{"formula": "Zn2SeS", "sg": "P3m1", "case": "(11-20) surface, 9.7 Å film", "xc": "r²SCAN+rVV10", "ionization potential [eV]": 6.14}
{"formula": "monoclinic WMoTe₄", "sg": "Cm", "xc": "r²SCAN+rVV10", "energy of formation [eV per atom]": -0.19}
{"formula": "monoclinic InGa₅Te₆", "sg": "Cm", "xc": "rev-vdW-DF2", "volume [Å³ per atom]": 31.3}
{"formula": "tetragonal NiCuAl₂", "sg": "P4/mmm", "case": "(110) surface plane, film thickness 6.2 Å", "xc": "DFT (LDA)", "surface energy [J/m²]": 1.60}
{"formula": "orthorhombic PbSnNF", "sg": "Pmm2", "case": "two-dimensional (2D) nanosheet, thickness 1 layer", "xc": "PET-MAD-S 1.6 (machine-learned potential)", "remark": "doubtful: it includes the strain energy of another functional's geometry", "energy of formation [eV per atom]": -0.53}
{"formula": "Si3C", "case": "(11-20) film, about 8 Å thick, with Ge for the outermost Si", "xc": "DFT (r2SCAN)", "density of states within about 0.2 eV of the Fermi level [states/eV per atom]": 0.246}
{"formula": "SnGe2", "sg": "Cm", "xc": "PET-MAD-S 1.6 (machine-learned potential)", "energy of formation [eV per atom]": 0.04}
{"formula": "trigonal platinum disulphide (PtS₂)", "sg": "P3̄m1", "case": "two-dimensional (2D) nanosheet, thickness 1 layer", "xc": "PET-MAD-S 1.6+D3(BJ) (machine-learned potential)", "cleavage energy [J/m²]": 0.50}